Calculated properties

## SiC (P3m1), (10-10) biaxial strain, ε∥ = +3%, ε⊥ = 0
r2SCAN meta-GGA results
hole conductivity effective mass (directional harmonic mean): 0.539 mₑ
measured: unstrained SiC (6H, P63mc): hole mass 1 m_e

## Sr2HfTiO6 (Pmm2), uniaxially strained by +0.75% along [100]
DFT (PBEsol) results
remark: doubtful
hole conductivity effective mass (directional harmonic mean): 1.305 mₑ

## CuBiPCl (P3m1)
DFT-LDA results
hole conductivity effective mass (directional harmonic mean): 0.726 mₑ

## SnSi5Ge6 (Cm)
vdW-DF-cx results
remark: doubtful: the gap is so narrow that the bands may be inverted
hole conductivity effective mass (directional harmonic mean): 0.095 mₑ

## In2Ga4ScAlSe12 (P1), (010) biaxial strain, ε∥ = +1.5%, ε⊥ = 0
DFT (PBEsol) results
hole conductivity effective mass (directional harmonic mean): 0.738 mₑ
total energy per atom referenced to zero strain: 3.834 meV atom⁻¹
average in-plane stress (tensile positive): 1.686 GPa

## MgTiO3 (R3m)
r2SCAN meta-GGA results
hole conductivity effective mass (directional harmonic mean): 1.488 mₑ

## MgCdZnS3 (P3m1)
PBE+D3 results
hole conductivity effective mass (directional harmonic mean): 0.472 mₑ

## ZrHfSiO6 (P2), under an applied pressure of 1.5 GPa
DFT (PBEsol) results
remark: doubtful
hole conductivity effective mass (directional harmonic mean): 2.459 mₑ

## Cd3ZnS2Se2 (Cmm2)
r2SCAN meta-GGA results
hole conductivity effective mass (directional harmonic mean): 0.317 mₑ

## InAlO3 (R3c)
DFT (PBE) results
hole conductivity effective mass (directional harmonic mean): 2.676 mₑ

## Mg5Zn3S4Se4 (Cm)
r2SCAN meta-GGA results
hole conductivity effective mass (directional harmonic mean): 0.588 mₑ

## HfZr2TiO8 (C222), -2% biaxial strain in the (001) plane
DFT-LDA results
remark: doubtful
hole conductivity effective mass (directional harmonic mean): 2.394 mₑ

## CsAu (Pm-3m), uniaxially strained by -2.25% along [111]
optB88-vdW results
hole conductivity effective mass (directional harmonic mean): 0.161 mₑ
total energy per atom referenced to zero strain: 2.151 meV atom⁻¹
σ (uniaxial, tension positive): -0.847 GPa

## pyrochlore Bi2Sn2O7 (Fd-3m), +4.5% biaxial strain in the (001) plane
WC results
remark: doubtful
hole conductivity effective mass (directional harmonic mean): 3.103 mₑ

## Ba2TiSnO6 (P4/mmm), uniaxial [110] strain of +4.5%, laterally clamped
LAK results
remark: doubtful
hole conductivity effective mass (directional harmonic mean): 1.345 mₑ

## Pb2AsI (Amm2)
GLLB-SC results
remark: doubtful
hole conductivity effective mass (directional harmonic mean): 0.202 mₑ

## SnGeSi2O8 (P1)
DFT-LDA results
hole conductivity effective mass (directional harmonic mean): 2.497 mₑ

## SnSiO4 (P-6m2), on the lattice of GeSiO4
LAK results
remark: doubtful
hole conductivity effective mass (directional harmonic mean): 7.090 mₑ

## TiSiC2 (P63mc), +1.5% biaxial strain in the (0001) plane
mBJ results
hole conductivity effective mass (directional harmonic mean): 0.636 mₑ

## ordered Cd0.5Zn0.5Te (P-4m2), +2.4% (110) biaxial strain
PBE+D3(BJ) results
hole conductivity effective mass (directional harmonic mean): 0.149 mₑ
total energy per atom referenced to zero strain: 4.861 meV atom⁻¹
average in-plane stress (tensile positive): 1.036 GPa

## HfSnS4 (P-3m1), uniaxial [11-20] strain of +1.6%, laterally clamped
optB88-vdW results
remark: doubtful
hole conductivity effective mass (directional harmonic mean): 0.914 mₑ

## In4Te2SeS (P3m1)
r2SCAN+rVV10 results
hole conductivity effective mass (directional harmonic mean): 0.109 mₑ

## Mg2PI (R3m)
LDA (VWN) results
remark: doubtful
hole conductivity effective mass (directional harmonic mean): 0.414 mₑ

## Li6SbBi (R-3m), (0001) biaxial strain, ε∥ = +1%, ε⊥ = 0
SCAN results
hole conductivity effective mass (directional harmonic mean): 0.222 mₑ
average in-plane stress (tensile positive): 0.864 GPa